Computed values

crystal, symmetry, system, theory, remark, result
"NiSi(010) (clean surface, Pnma indexing, b = shortest axis)", -, "C atom (in C4H9S; bonded to 3 H and C) of reacted BuSH (split into C4H9S (on Si) and H (on Si)), coverage 0.89 per nm²", PBEsol ΔSCF on r2SCAN+rVV10 geometries, "not checked against measurements; the thin slab distorts; the surface is metastable, as it has a lower form; other products may be lower; the hole is probably overscreened in this small cell", "core-level C 1s binding-energy shift (relative to C bonded to 3 H and C in gaseous BuSH, after adding the adsorbate-free surface's work function) -0.85 eV"
bixbyite indium(III) oxide, Ia-3, "pair made of Ga replacing In and N replacing O (Ga_In–N_O), in its lowest form at each charge", DFT-HSE06, its two charges lie on unlike sites or axes; not checked against measurements, E(0/+) - E_VBM 1.95 eV; rate of change with pressure of E_T − E_V for the (+1/0) level -10 meV/GPa; pressure coefficient of the depth of the (+1/0) charge transition level below the conduction band edge 47 meV/GPa